## bare Ge(100), with buckled dimers (p(2×2)), B atom (bonded to 3 Cl, and to Ge of the surface) of intact adsorbed BCl3, coverage 0.78 per nm²
PBEsol ΔSCF on r²SCAN+rVV10 geometries results
remark: its lab check passed, but had no case like this; partly dissociated, with a bond stretched by over 18%; at best metastable, as a reacted form is lower; less sure, as electrons probably drifted into a level that the hole pulls down
EB(B 1s) (adsorbate-free surface E_vac = 0, calibrated to one experimental line): 196.27 eV

## Si0.5Ge0.5(100) with every Si–Ge dimer saturated by OH (on Si) and H (on Ge), adjacent dimers in a row oppositely oriented, B atom (bonded to 3 F, and to O of the surface) of intact adsorbed BF3, 0.82 nm⁻² coverage
r²SCAN ΔSCF on r²SCAN+rVV10 geometries results
remark: its lab check passed, but had no case like this; one random arrangement of the alloy
EB(B 1s) (adsorbate-free surface E_vac = 0, calibrated to one experimental line): 199.15 eV